The (11$\bar{2}$0) surface of rhombohedral Ag1 Ba2 Si1 in R3m (6.8 Å thick film) was studied in DFT-HSE06, where its calculated energy band gap equals 0.00 eV.
The (110) surface of Rh2In5 in C2/m (11.1 Å film) was studied in PET-OMat-S (machine-learned potential), where its E$_{surf}$ equals 0.88 J/m^2.
Within DFT-PBEsol, copper substituting for platinum (8-fold site) in hexagonal Ga6 La1 Pt4 in P$\bar{6}$m2 (1/12 substitution) is found to have a ΔE$_{sub}$ of 1.32 eV.
Within AM05+U+SOC, manganese substituting for bismuth in tellurobismuthite (bismuth telluride) (1/14 substitution) (remark: doubtful: the moment doesn't fit the electron count, so bands are partly filled on this k-mesh) is found to have a total spin moment per cell of 4.485 μ_B, a largest atomic spin magnetic moment of 4.502 μ_B and a magnitude of the largest atomic orbital magnetic moment of 0.019 μ_B.
Within DFT (LDA), a neutral lanthanum vacancy (site 1 of 2) in tetragonal La8 Sn5 Te1 in I$\bar{4}$ (28-atom simulation cell) is found to have an average DOS within approximately ±0.4 eV of the Fermi level of 0.708 states/eV per atom.
Within PET-OMat-S (machine-learned potential), HfZr5N5 in C2/m is found to have a K$_0$ of 214 GPa.
The (11$\bar{2}$0) surface of rhombohedral C1 In1 Zr6 in R$\bar{3}$ (8.5 Å thick film) was studied in DFT-PBEsol, where its E$_{surf}$ equals 1.77 J/m^2.
Within WC, silicon substituting for oxygen (next to 2 Mg and 2 Mo) in majindeite (Mg$_2$Mo$_3$O$_8$) (1/16 substitution) (remark: doubtful: it includes the strain energy of another functional's geometry) is found to have a ΔE$_{sub}$ of 4.42 eV.
Te substituting for Ti in cubic SrTiO3 in Pm-3m (1 in 7) was studied in DFT-HSE06 (remark: doubtful), where its calculated maximum gap around the Fermi energy equals 1.867 eV. Experiment gives undoped SrTiO3 (Pm-3m) a band gap of 3.2 eV (bulk).
Within DFT-HSE06, a neutral silver vacancy in tetragonal Ag1 Hf2 Pd3 in P4mm (24-atom simulation cell) is found to have an average DOS within approximately ±0.4 eV of the Fermi level of 0.365 states/eV per atom.
Within DFT-PBEsol, a film, in (110) orientation, of Br6 Cs2 Tc1 (~11 Å thick, indexed on the ordered crystal's axes, outermost Br replaced by Cl) is found to have an average DOS within approximately ±0.2 eV of the Fermi level of 1.500 states/eV per atom.
Within DFT-r2SCAN, a neutral chlorine self-interstitial in trigonal Cl6 Cs1 Li1 Te1 in P312 (27-atom simulation cell) (remark: doubtful: the cell, or its vacuum, may be too small for this result) is found to have a total spin moment per cell of 0.333 μ_B and a largest atomic spin magnetic moment of 0.197 μ_B.
Magnesium substituting for chromium (4-fold site) in cubic C6 Cr23 in Fm$\bar{3}$m (1/23 substitution) was studied in MS-B86bl (remark: doubtful: it includes the strain energy of another functional's geometry), where its ΔE$_{sub}$ equals 1.48 eV.
The (10$\bar{1}$1) surface of hexagonal close-packed tin (10.2 Å thick film) was studied in HSE03+SOC, where its workfunction equals 4.19 eV. When Sn (I41/amd) is measured, the work function is 4.39 eV (approximate, photoelectric threshold).
tetragonal Pb1 Yb1 in P4/mmm was studied in MS-PBEl (remark: doubtful), where its average DOS within approximately ±0.2 eV of the Fermi level equals 0.389 states/eV per atom and its average v$_F$ equals 9.846 10⁵ m/s.
The (10$\bar{1}$0) surface of trigonal Co4 Mo1 Nb1 in P$\bar{3}$m1 (4.0 Å thick film) was studied in SevenNet-0 (machine-learned potential), where its E$_{surf}$ equals 2.26 J/m^2.
A neutral Ca-on-Mg antisite in CaMgSn6 in P4/mmm (32-atom cell) was studied in DFT (LDA), where its average DOS within approximately ±0.4 eV of the Fermi level equals 0.447 states/eV per atom.
Within DFT-HSE06, a neutral carbon vacancy (site 2 of 2) in cubic C7 Ge1 Si8 in F$\bar{4}$3m (vs. pure elements, 64 atoms/cell) (remark: doubtful: it includes the strain energy of another functional's geometry) is found to have an E$_f$ of 5.18 eV.
A neutral aluminum vacancy (site 3 of 3) in tetragonal Al4 Pt3 Ti1 Y2 in P$\bar{4}$m2 (30-atom simulation cell) was studied in DFT-PBEsol, where its average DOS within approximately ±0.4 eV of the Fermi level equals 0.713 states/eV per atom.
Within DFT-HSE06, monoclinic Pb1 S1 Se1 Sn1 in Cm is found to have a shortest interatomic contact of 2.552 angstrom.
tetragonal In2 La1 Sc2 Y1 Zn2 in P$\bar{4}$m2 was studied in DFT-HSE06, where its K$_0$ equals 62 GPa.
Within DFT-PBEsol, the (001) surface of orthorhombic Mg5 Mn1 Pt6 in Immm (12.4 Å thick film) is found to have a largest atomic spin magnetic moment of 3.772 μ_B.
monoclinic Mg5 S4 Se2 Sr1 in C2 was studied in SCAN+rVV10, where its effective mass of electrons equals 0.44 mₑ.
Within DFT-PBEsol, cadmium substituting for copper in orthorhombic Co1 Cu1 Pt1 Ti1 in Pmmm (1/8 substitution) is found to have an average DOS within approximately ±0.4 eV of the Fermi level of 0.565 states/eV per atom.
The (001) surface of SnS in P4/nmm (23.0 Å film) was studied in optB86b-vdW, where its conduction band minimum below the vacuum level equals 3.72 eV. As measured, SnS (Pnma) has an electron affinity of 3.65 eV (single crystal, 300 K, XPS and IPES).
Within DFT-HSE06, orthorhombic Co1 Ir1 Mn1 Pb1 in Imm2 is found to have an average DOS within approximately ±0.4 eV of the Fermi level of 0.357 states/eV per atom, a spin polarization near the Fermi level of -2.30 % and a largest atomic spin magnetic moment of 4.194 μ_B.
Ba6NO3F2 in C2/m was studied in DFT-HSE06, where its calculated energy band gap equals 0.00 eV.
Within DFT-PBEsol, a neutral chromium self-interstitial in rhombohedral C1 Cr1 Ti1 in R3m (36-atom simulation cell) is found to have an average DOS within approximately ±0.4 eV of the Fermi level of 0.802 states/eV per atom.
cubic Mn1 Rh2 Sc1 in Fm$\bar{3}$m was studied in HSEsol, where its average DOS within approximately ±0.4 eV of the Fermi level equals 0.325 states/eV per atom, its spin polarization near the Fermi level equals -5.80 % and its largest atomic spin magnetic moment equals 4.284 μ_B.
Within DFT-PBEsol, zinc substituting for aluminum in orthorhombic SrAl$_2$S$_4$ (strontium thioaluminate) in Cccm (1/12 substitution) is found to have a calculated maximum gap around the Fermi energy of 3.597 eV and a calculated E$_{LUMO}$ − E$_{HOMO}$ of 0.000 eV.
An ultrathin sheet of trigonal Br6 Li2 Re1 in P$\bar{3}$1m (number of layers: 1) was studied in rVV10 (remark: not the ground state), where its calculated energy band gap equals 1.09 eV.
tetragonal Al1 Cr2 Fe4 Ga1 in P$\bar{4}$m2 was studied in DFT-r2SCAN, where its net magnetic moment μ equals 1.88 μB per atom.